Calculated properties

[hybrid DFT (HSE06)] cubic Li16Al4SiTe12 (space group I23, No. 197): total magnetic moment per atom = 0.00 μ_B/atom
[DD-r²SCANH with spin-orbit coupling] monoclinic RaSiO3 (space group C2/c, No. 15): DD-r2SCANH minimum direct gap minus fundamental gap = 0.00 eV
[DFT (r2SCAN)] trigonal Al2WSiON4 (space group P3m1, No. 156): cell volume per atom = 10.5 A^3/atom
[hybrid DFT (HSE06)] rhombohedral SmBiO3 (space group R-3, No. 148) (remark: 4f moments left out): total magnetic moment per atom = 0.00 μ_B/atom
[r²SCAN+U] monoclinic Ca2V3O8 (space group C2/m, No. 12): mass per unit volume = 3.83 g/cc, E_compound − E_competing phases = 23 meV/atom
[r²SCAN, Reuss's bound at 300 K] V2CrMnSi (space group R3m): Reuss bulk modulus KR at 300 K (r2SCAN) = 142.7 GPa
[DFT (r2SCAN)] rhombohedral TiNb6Al (space group R-3m, No. 166): logarithmic average phonon frequency ω_log in r2SCAN = 15.0 meV, λL (clean limit, r2SCAN) = 55 nm, ξ0 (clean limit, r2SCAN) = 22 nm, relative spread of the superconducting gap Δk across the Fermi surface in r2SCAN = 35 %, λep⟨(ħω)²⟩ with the r²SCAN functional = 316 meV², Jd (clean limit) = 150 MA/cm²
[DFT-PBEsol] orthorhombic Tb3PS2 (space group Immm, No. 71), wavelength: 555, thickness: 200: polarization contrast in reflectance at 555 nm = 2 points
[r²SCAN, from the Fermi surface] cubic Rh2Si (space group Fm-3m, No. 225): average plasma frequency = 7.89 eV
[r²SCAN+rVV10] rhombohedral Cs2LiPd3RhTe6 (space group R-3m, No. 166): enthalpy of formation = -0.71 eV per atom
[hybrid DFT (HSE06)] monoclinic TlBaLaSc2Se2S4 (space group Cc, No. 9): lattice contribution to the thermal conductivity at 300 K, maximum over all directions (Boltzmann transport, HSE06) = 0.92 W/m·K
[r²SCAN+rVV10] HfGe4S6 (space group P-1), (101) surface: surface energy per unit area = 0.28 J/m2
[G₀W₀@r²SCAN] cubic CsHg2F6 (space group Fm-3m, No. 225): Fermi-level band narrowing in r2SCAN-based single-shot GW = -7 %, occupied bandwidth from G₀W₀ on top of r²SCAN = 6.88 eV, G0W0 quasiparticle weight at the Fermi level (r2SCAN starting point) = 0.54
[DFT (r2SCAN)] rhombohedral Nb2MoC2Cl2 (space group R-3m, No. 166): plasma frequency anisotropy ωp,mid/ωp,max along the principal axes = 1, flat-surface solar absorptance = 52 %, light transmittance τv of a layer of thickness 10 nm under daylight illumination = 34 %, quasi-static Q_LSPR (−ε1/ε2) at 633 nm = 0.00, spectral reflectance at 633 nm = 40 %, polarization contrast in reflectance at 633 nm = 15 points
[hybrid DFT (HSE06)] InAl5Sb6 (space group Cm): theoretical energy band gap = 0.97 eV
[r²SCAN, for the best-conducting or the mean polarisation] trigonal Ca2Al3Zr14N19 (space group P3m1, No. 156) (remark: above a zero of ε1 at 0.41 eV that is too damped to count): ħω_p of the lowest plasmon (most conductive polarisation or polarisation average) = 14.97 eV